the (101̄0) trigonal AlGa₅N₆ surface in P31m (film 4.8 angstroms in thickness) was studied in HSE06@PBE, where its ionization potential equals 6.43 eV.